Calculated properties

| Crystal | Space group | Method | Work function [eV] |
|---|---|---|---|
| orthorhombic CsNdCuTe3(100) surface | Cmcm | r2SCAN | 4.3 |